Simulation summary

A substitutional Co impurity at the Al site (Co_Al) in PdAl₂ intermetallic in No. 225 (1 in every 16 substituted) was studied in hybrid DFT (HSE06), where its density of electronic states g(E) within roughly 0.4 eV on either side of the Fermi level equals 0.337 states/eV per atom, its near-E_F spin polarization equals -0.35 %, its net spin magnetic moment per cell equals 2.216 Bohr magnetons and its largest single-site spin moment (m_max) equals 2.115 Bohr magnetons.

Within DFT (r2SCAN), a substitutional Au impurity at the Cu site (Au_Cu) (next to 6 Cu and 6 Ir) in Ir₃PtCu₄ intermetallic in No. 12 (1 in every 16 substituted) is found to have a density of electronic states g(E) within roughly 0.4 eV on either side of the Fermi level of 1.055 states/eV per atom.

ReW2Ni12 in I4/m was studied in hybrid DFT (HSE06), where its density of electronic states g(E) within roughly 0.4 eV on either side of the Fermi level equals 0.531 states/eV per atom and its mixing enthalpy with respect to I4/m ReNi₄ and I4/m WNi₄ equals -1.477 meV per atom.

Within MVS, a substitutional Ta impurity at the Co site (Ta_Co) in Heusler TiCo₂Al in No. 225 (6.25% Ta-doped) is found to have a density of electronic states g(E) within roughly 0.4 eV on either side of the Fermi level of 0.435 states/eV per atom, a near-E_F spin polarization of 35.89 %, a net spin magnetic moment per cell of 9.971 Bohr magnetons and a largest single-site spin moment (m_max) of 1.045 Bohr magnetons.

Within hybrid DFT (HSE06), La₂Ag₄ZnAl₃ intermetallic in No. 21 is found to have a density of electronic states g(E) within roughly 0.4 eV on either side of the Fermi level of 0.554 states/eV per atom.

Within DFT (r2SCAN), a substitutional Ag impurity at the Mn site (Ag_Mn) in tau-manganese aluminum (1 in every 16 substituted) is found to have a density of electronic states g(E) within roughly 0.4 eV on either side of the Fermi level of 0.521 states/eV per atom, a near-E_F spin polarization of -34.44 % and a largest single-site spin moment (m_max) of 3.105 Bohr magnetons.

W substituting for Cr in C11b Cr2Al in I4/mmm (1 in 18) was studied in optB88-vdW, where its density of electronic states g(E) within roughly 0.4 eV on either side of the Fermi level equals 0.786 states/eV per atom.

Within hybrid DFT (HSE06), a substitutional Sr impurity at the Ca site (Sr_Ca) in CaIrInGa₂Al in No. 51 (1 in every 4 substituted) is found to have a density of electronic states g(E) within roughly 0.4 eV on either side of the Fermi level of 0.227 states/eV per atom.

ZrIBr₂ in No. 40 was studied in DFT-LDA, where its density of electronic states g(E) within roughly 0.4 eV on either side of the Fermi level equals 0.563 states/eV per atom.

Within rVV10, Ga substituting for Ti in 1T-TiTe2 in P-3m1 (1 in 9) is found to have a density of electronic states g(E) within roughly 0.4 eV on either side of the Fermi level of 0.575 states/eV per atom.

Within DFT (PBEsol), a substitutional Cl impurity at the O site (Cl_O) (site 4 of 8) in niobium tungsten vanadium oxide NbWV₂O₈ in No. 8 (1 in every 24 substituted) (remark: doubtful: the cell isn't fully relaxed) is found to have a density of electronic states g(E) within roughly 0.4 eV on either side of the Fermi level of 0.454 states/eV per atom, a near-E_F spin polarization of 51.81 %, a net spin magnetic moment per cell of 13.96 Bohr magnetons and a largest single-site spin moment (m_max) of 1.630 Bohr magnetons.

Ir₃PtAl₄ intermetallic in No. 123 was studied in hybrid DFT (HSE06), where its density of electronic states g(E) within roughly 0.4 eV on either side of the Fermi level equals 0.130 states/eV per atom.